Calculated properties

RPBE//rev-vdW-DF2 run on loss of the CF₃C(O)CC(CF₃)O ligand from adsorbed Ir(CF₃C(O)CC(CF₃)O)(CO)₂, giving Ir(CO)₂* + CF₃C(O)CC(CF₃)O*, on Ir(100) (remark: this method puts whole depositions too far uphill) finished: reaction energy for separately adsorbed reactants and products = -0.57 eV
optB88-vdW//rev-vdW-DF2 run on surface reaction cyclo[CH₂CH₂CH₂CH₂CH₂CH₂CH₂CH₂](ads) → cyclo[CH₂CH₂CH₂CH₂CH₂CH₂CH₂CH](ads) + H(ads) on Rh(100) (remark: not checked against measurements) finished: reaction energy for separately adsorbed reactants and products = 0.07 eV
r2SCAN on r2SCAN+rVV10 geometries run on amorphous Y2O3, reaction Y-O + NH3 → Y-NH2 + H-O of one molecule with one Y-O bond, at one 2.16 Å bond picked as typical, with the attacked Y bonded to 6 O, and the leaving O to 4 Y at angles of 87°, 100° and 105° to the bond (remark: the same calculation in r2SCAN+rVV10 missed its lab check on reaction energies; a learned potential made the glass; other bonds change too; the search is unsure in glasses with a metal; the attacked bond doesn't fully break; includes a lasting rearrangement of the glass; includes a settling of the glass itself) finished: net reaction energy E_rxn (reference: molecule in vacuum and empty glass matrix, negative values favorable) = 1.01 eV
RPBE//rev-vdW-DF2 run on surface dissociation step C₂H₅* + * → CH₃CH* + H* on Al/Ru-terminated RuAl(110) (remark: not checked against measurements) finished: reaction energy for separately adsorbed reactants and products = -0.25 eV
r2SCAN+rVV10//rev-vdW-DF2 run on reaction HiPr-amd* → iPr-amd* + H* on Al-terminated NiAl(100), HiPr-amd: N,N'-diisopropylacetamidine, iPr-amd: N,N'-diisopropylacetamidinate (remark: not checked against measurements) finished: reaction energy for separately adsorbed reactants and products = -0.45 eV
optB88-vdW//rev-vdW-DF2 run on the reaction Al(CH3CH(CH2)CH3)3Br* → Al(CH3CH(CH2)CH3)2Br* + CH3CH(CH2)CH3* on Al-terminated D023-ZrAl3(110) (remark: this method puts whole depositions too far uphill) finished: reaction energy for separately adsorbed reactants and products = -0.44 eV
RPBE//rev-vdW-DF2 run on H₂* dissociation to 2 H* on Ru(0001) + 1.9 hfac/nm², 1.59 nm² cell, hfac: hexafluoroacetylacetonate (remark: not checked against measurements) finished: reaction energy for separately adsorbed reactants and products = -0.92 eV
rev-vdW-DF2//r2SCAN+rVV10 run on bare AlSb(110) surface, reaction In(CH3)3(g) → In(CH3)2* + CH3* (dissociative adsorption; In(CH3)2 goes to the Sb atom and CH3 to the Al atom) at two bonded surface atoms (bare Al and bare Sb), in-plane supercell area 1.61 nm² (remark: not checked against measurements) finished: ΔE_rxn from the separated reactants to the product = -1.75 eV